Calculated properties

Q: What does r2SCAN meta-GGA give for Cl substituting for O (6-fold site) in Sr2HfRuO6 (I4/m) (16.7% Cl) (remark: doubtful: the average over energy may be far from the value at the Fermi level itself, and can even change the other way)?
A: The density of states within about 0.4 eV of the Fermi energy is 0.130 states/eV per atom and the spin polarization near the Fermi level is -84.01 %.

Q: What does LAK give for a H_i^{0} center in KCu4S3 (P4/mmm) (simulation box of 32 atoms)?
A: The density of states within about 0.4 eV of the Fermi energy is 0.410 states/eV per atom.

Task: estimate the DFT-LDA result for Cs2CuF6 (Fm-3m) (remark: doubtful).
Answer: density of states within about 0.4 eV of the Fermi energy 0.380 states/eV per atom and spin polarization near the Fermi level 62.94 %

Task: estimate the DFT-LDA result for Si4Ge3Sn (P3m1).
Answer: density of states within about 0.4 eV of the Fermi energy 0.113 states/eV per atom

Task: estimate the optB88-vdW result for A15 Ti3Ir (Pm-3n).
Answer: density of states within about 0.4 eV of the Fermi energy 1.284 states/eV per atom

Q: What does DFT (PBEsol) give for a Va_Zr^{0} center (next to 2 C and 4 N) in Zr4CN3 (C2/m) (simulation box of 32 atoms)?
A: The density of states within about 0.4 eV of the Fermi energy is 0.272 states/eV per atom.

Task: estimate the r2SCAN meta-GGA result for a Va_As^{0} center in Nb2CAs MAX phase (simulation box of 32 atoms).
Answer: density of states within about 0.4 eV of the Fermi energy 0.379 states/eV per atom

Task: estimate the SCAN result for a Va_Ti^{0} center in Ti2BSn (P63/mmc) (simulation box of 32 atoms).
Answer: density of states within about 0.4 eV of the Fermi energy 0.485 states/eV per atom

Task: estimate the DFT (PBE) result for a Cu_i^{0} center in Ga3P2Sb (P3m1) (simulation box of 24 atoms) (remark: doubtful).
Answer: density of states within about 0.4 eV of the Fermi energy 0.160 states/eV per atom

Task: estimate the r2SCAN+rVV10 result for PtNiSi2 (Pmc21).
Answer: density of states within about 0.4 eV of the Fermi energy 0.250 states/eV per atom

Task: estimate the DFT (PBEsol) result for Si4Sn3Ge (Pm-3m).
Answer: density of states within about 0.4 eV of the Fermi energy 0.584 states/eV per atom and highest Gamma-point phonon wavenumber of the calculated cell 263.5 1/cm

Task: estimate the DFT (PBEsol) result for vanadium incorporated on the Ta sublattice in TaNb2N3 (P-6m2) (1/4 substitution).
Answer: density of states within about 0.4 eV of the Fermi energy 0.122 states/eV per atom

Task: estimate the DFT-LDA result for a Pb_Nb center in Zr2NbMoN4 (Pmm2) (1/4 substitution).
Answer: density of states within about 0.4 eV of the Fermi energy 0.351 states/eV per atom

Q: What does r2SCAN meta-GGA give for a Nb_Ti center (next to 4 C and 2 N) in Ti2CN (P4/mmm) (1/16 substitution)?
A: The density of states within about 0.4 eV of the Fermi energy is 0.311 states/eV per atom.

Q: What does DFT (PBE) give for LaZn2AlAs (P4/nmm)?
A: The density of states within about 0.4 eV of the Fermi energy is 0.333 states/eV per atom.

Task: estimate the DFT (PBE) result for Co2PtNi (Pmmm).
Answer: density of states within about 0.4 eV of the Fermi energy 1.131 states/eV per atom, spin polarization near the Fermi level -64.52 % and maximum local spin moment 1.791 μ_B

Task: estimate the DFT (PBE) result for an Ag_Pt center in Mo6IrPt (Pm-3) (1/4 substitution) (remark: doubtful: the average over energy may be far from the value at the Fermi level itself, and can even change the other way).
Answer: density of states within about 0.4 eV of the Fermi energy 1.074 states/eV per atom

Task: estimate the r2SCAN meta-GGA result for a Va_La^{0} center (site 2 of 3) in LaY (R3m) (simulation box of 24 atoms).
Answer: density of states within about 0.4 eV of the Fermi energy 1.516 states/eV per atom

Q: What does revTPSS give for ZrNb3C4 (R-3m)?
A: The density of states within about 0.4 eV of the Fermi energy is 0.329 states/eV per atom.

Task: estimate the DFT (PBEsol) result for a neutral Ir vacancy in LaIrSi3 (I4mm) (45-atom cell).
Answer: density of states within about 0.4 eV of the Fermi energy 0.331 states/eV per atom

Q: What does PBE+D3(BJ) give for a neutral Se-on-Pt antisite (site 1 of 4) in Pt4SSe3Te4 (P3m1) (36-atom cell)?
A: The density of states within about 0.4 eV of the Fermi energy is 0.359 states/eV per atom.

Q: What does r2SCAN meta-GGA give for a N_i^{0} center in delta′-niobium mononitride (simulation box of 36 atoms)?
A: The density of states within about 0.4 eV of the Fermi energy is 0.180 states/eV per atom.

Task: estimate the DFT (PBE) result for a Va_Hf^{0} center in ordered Hf0.5Ti0.5Si2 (F222) (simulation box of 36 atoms).
Answer: density of states within about 0.4 eV of the Fermi energy 0.396 states/eV per atom

Task: estimate the DFT (PBEsol) result for a Pd_Ni center (site 4 of 4) in Co3Ni4Cu (P3m1) (doped with 25% palladium).
Answer: density of states within about 0.4 eV of the Fermi energy 1.125 states/eV per atom, spin polarization near the Fermi level -65.86 %, net spin magnetisation per cell 7.221 μ_B and maximum local spin moment 1.775 μ_B